First-principles data

Task: estimate the the study of a defect (r²SCAN, along one configuration coordinate) result for Pb_{Bi} in triclinic Bi14WO24 (space group P1).
Answer: defect electron-phonon coupling strength (Huang-Rhys S) 18.6 and room-temperature linewidth of the acceptor emission band 0.591 eV

Task: estimate the r2SCAN meta-GGA result for Zr3TiZn4 (space group P4/mmm).
Answer: net magnetic moment μ 0.00 μB per atom